DFT results

According to DFT-PBEsol, H2 K2 Te1 (C2/c) has a G_H of 5.04 GPa, a Hill-averaged Young's modulus of 13.53 GPa, a ν (Hill average) of 0.343, a polycrystalline longitudinal elastic wave velocity v_l of 2.842 km s⁻¹ and a shear sound speed (polycrystalline) of 1.391 km s⁻¹.

According to DFT-PBEsol, Al8 As3 P5 (Amm2) (Amm2 site ordering, fraction of unlike pairs = 54%) has a calculated band gap of 1.17 eV.